Calculated properties

Task: estimate the EAM (force field) result for Ag2CoCu (P-6m2).
Answer: elastic stiffness coefficient c44 32.25 GPa, ν_VRH 0.364, aggregate compressional wave velocity VP 4.344 km/s, transverse sound velocity vt of the polycrystalline aggregate 2.008 km/s and elastic-constant Debye temperature TD 275.7 K

Q: What does DFT-PBEsol give for NaTl-type GaLi?
A: The elastic stiffness coefficient c44 is 47.19 GPa, the aggregate compressional wave velocity VP is 4.513 km/s, the transverse sound velocity vt of the polycrystalline aggregate is 2.622 km/s and the elastic-constant Debye temperature TD is 351.7 K.

Q: What does PET-OMAD-S+D3(BJ) (machine-learned potential) give for S2Se6SiSn3 (P-3m1)?
A: The elastic stiffness coefficient c44 is 15.90 GPa and the ν_VRH is 0.283.

Q: What does GFN1-xTB (tight binding) give for InP (R-3m)?
A: The elastic stiffness coefficient c44 is 19.78 GPa, the ν_VRH is 0.322, the empirically estimated Vickers hardness is 3.061 GPa, the aggregate compressional wave velocity VP is 4.200 km/s, the transverse sound velocity vt of the polycrystalline aggregate is 2.153 km/s and the elastic-constant Debye temperature TD is 237.3 K.
As measured, InP (F-43m) has a Poisson's ratio of 0.36, a microindentation hardness of 540 kgf/mm², or 5.3 GPa, a longitudinal speed of sound of 5.16 km/s and a Debye temperature of 425 K (quoted as acoustic-phonon Debye temperature, approximate). As measured, InP (zincblende, F-43m) has a transverse speed of sound of 3.1 km/s (300 K).

Task: estimate the MACE-MPA-0 (machine-learned potential) result for MgAl2TiO6 (P4/mmm).
Answer: elastic stiffness coefficient c44 106.8 GPa, ν_VRH 0.252, aggregate compressional wave velocity VP 9.435 km/s, transverse sound velocity vt of the polycrystalline aggregate 5.433 km/s and elastic-constant Debye temperature TD 846.5 K

Task: estimate the MACE-MPA-0 (machine-learned potential) result for Cr2N4VW (P3m1).
Answer: elastic stiffness coefficient c44 97.04 GPa, ν_VRH 0.310, aggregate compressional wave velocity VP 6.824 km/s, transverse sound velocity vt of the polycrystalline aggregate 3.581 km/s and elastic-constant Debye temperature TD 574.4 K

Q: What does MACE-MPA-0 (machine-learned potential) give for MgN2Sn (P3m1)?
A: The elastic stiffness coefficient c44 is 50.38 GPa, the ν_VRH is 0.301, the aggregate compressional wave velocity VP is 6.189 km/s, the transverse sound velocity vt of the polycrystalline aggregate is 3.302 km/s and the elastic-constant Debye temperature TD is 450.4 K.

Q: What does PET-OMAD-S (machine-learned potential) give for Ge4Se3Te (R3m)?
A: The elastic stiffness coefficient c44 is 34.74 GPa, the ν_VRH is 0.245, the aggregate compressional wave velocity VP is 3.451 km/s, the transverse sound velocity vt of the polycrystalline aggregate is 2.007 km/s and the elastic-constant Debye temperature TD is 231.4 K.